Calculated properties

According to DFT (PBEsol), monoclinic Fe₂PdNi₆ (C2/m, monoclinic) has an energy of formation of -0.04 eV per atom. According to PET-OMat-S (machine-learned potential), MgZn3Se2S2 (Cmm2) has an energy of formation of -0.89 eV per atom.